Calculated properties

HSE06 predicts that a pair made of a Ga vacancy and a S atom occupying a P lattice site in gallium phosphide (GaP) (charge -1, spin 1/2, about Cs symmetry, nucleus: P with 4 Ga at 2.36 to 2.38 Å, 3.97 Å from the atom with the most spin, mean of 2 alike) (remark: the isotropic part lacks core polarization) has an isotropic hfcc a(³¹P) of 13.7 MHz and an axial hyperfine parameter b of phosphorus-31 (with A∥ = a + 2b) of 8.40 MHz. HSE06 predicts that a pair made of H at an interstitial site and a P vacancy in indium phosphide (InP) (charge +1, spin 1/2, about Cs symmetry, nucleus: P with 4 In at 2.55 to 2.60 Å, 2.6 Å from the atom with the most spin) (remark: this charge is never the stable one; the isotropic part lacks core polarization) has an isotropic hfcc a(³¹P) of 96.9 MHz and an axial hyperfine parameter b of phosphorus-31 (with A∥ = a + 2b) of 13.2 MHz.